Computed values

- chalcopyrite CuGaTe₂: at 0 K, r2SCAN largest clamped Pockels coefficient r 7.86 pm/V, largest clamped n³r over the permittivity along the field 23.17 pm/V, clamped n³r in the best direction 313.0 pm/V
- AgCd₂InSe₄ (space group No. 31): at 0 K, r2SCAN+rVV10 largest clamped Pockels coefficient r 4.31 pm/V, largest clamped n³r 81.5 pm/V, clamped n³r over the permittivity along the field in the best direction 7.89 pm/V
- ordered Cd₀.₂₅Zn₀.₇₅Se (space group No. 121): at 0 K, r2SCAN+rVV10 largest clamped Pockels coefficient r 3.12 pm/V, clamped n³r in the best direction 51.1 pm/V, largest clamped n³r over the permittivity along the field 5.35 pm/V
- Sr₃As₄ (space group No. 43): at 0 K, r2SCAN largest clamped Pockels coefficient r 4.36 pm/V, largest clamped n³r over the permittivity along the field 7.62 pm/V, clamped n³r in the best direction 120.6 pm/V
- MgInAlTe4 (space group I-4): at 0 K, r2SCAN largest clamped Pockels coefficient r 5.53 pm/V, largest clamped n³r over the permittivity along the field 10.44 pm/V, clamped n³r in the best direction 100.0 pm/V
- ZnTe (space group F-43m): at 0 K, r2SCAN largest clamped Pockels coefficient r 4.47 pm/V, largest clamped n³r over the permittivity along the field 9.35 pm/V, clamped n³r in the best direction 98.2 pm/V
- Li₂MgGeO₄ (space group No. 31): at 0 K, r2SCAN largest clamped Pockels coefficient r 1.74 pm/V, largest clamped n³r over the permittivity along the field 1.30 pm/V, clamped n³r in the best direction 8.3 pm/V
- Na₃VO₄ (space group No. 31): at 0 K, r2SCAN+rVV10 largest clamped Pockels coefficient r 0.16 pm/V, clamped n³r in the best direction 0.6 pm/V, largest clamped n³r over the permittivity along the field 0.14 pm/V
- Ca₃Ga₃TaSi₂O₁₄ (space group No. 150): at 0 K, r2SCAN largest clamped Pockels coefficient r 1.04 pm/V, largest clamped n³r over the permittivity along the field 0.29 pm/V, clamped n³r in the best direction 5.95 pm/V
- GaP: at 0 K, r2SCAN+rVV10 largest clamped Pockels coefficient r 1.54 pm/V, largest clamped n³r 44.0 pm/V, clamped n³r over the permittivity along the field in the best direction 3.90 pm/V
- Ca₁₂Be₁₇O₂₉ (space group No. 216): at 0 K, r2SCAN largest clamped Pockels coefficient r 0.13 pm/V, largest clamped n³r over the permittivity along the field 0.08 pm/V, clamped n³r in the best direction 0.61 pm/V